r²SCAN on r²SCAN+rVV10 geometries predicts that the adsorbed product of the step NMe2* → NMe* + CH3* (earlier: NMe2 is adsorbed alone) on bare Ir(111) slab (coverage 0.98 per nm²) (remark: the product may have lower forms) has a work function after adsorption of 4.88 eV.

r²SCAN on r²SCAN+rVV10 geometries gives reacted PH3 (split into P (on Ru) and 3 × H (on Ru)) on bare Ru(0001) slab (coverage 0.99 per nm²) (remark: other products may be lower) a work function after adsorption of 5.08 eV.

r²SCAN on r²SCAN+rVV10 geometries gives reacted AlHMe2 (split into CH3Al (on Mo), H (on Mo) and CH3 (on Mo)) on bare Mo(110) (coverage 0.89 per nm²) (remark: other products may be lower) a work function after adsorption of 4.38 eV.

r²SCAN on r²SCAN+rVV10 geometries predicts that intact adsorbed MeSH on bare W(110) slab (coverage 0.88 per nm²) (remark: at best metastable, as a reacted form is lower) has a work function after adsorption of 4.01 eV.

r²SCAN on r²SCAN+rVV10 geometries predicts that reacted O3 (split into O (on Ti) and O2 (on Ti)) on O-terminated TiN(111) (1 ML of O on the sites of the next N layer, with H on one third of the O atoms) (coverage 1.08 per nm²) (remark: an idealized termination; other products may be lower) has a work function after adsorption of 4.66 eV.

r²SCAN on r²SCAN+rVV10 geometries gives reacted SiCl4 (split into Cl2Si (on Co) and 2 × Cl (on Co and Si)) on CoSi₂(111) without adsorbates, its outer trilayer consisting of one Co plane between two Si planes (coverage 0.91 per nm²) (remark: other products may be lower) a work function after adsorption of 5.09 eV.

r²SCAN on r²SCAN+rVV10 geometries gives intact adsorbed benzotriazole on bare Cu(111) (coverage 1.14 per nm²) a work function after adsorption of 3.23 eV.

r²SCAN on r²SCAN+rVV10 geometries predicts that reacted SF6 (split into F3S (on Ni) and 3 × F (on Al)) on bare NiAl(110) (coverage 1.08 per nm²) (remark: other products may be lower) has a work function after adsorption of 5.29 eV.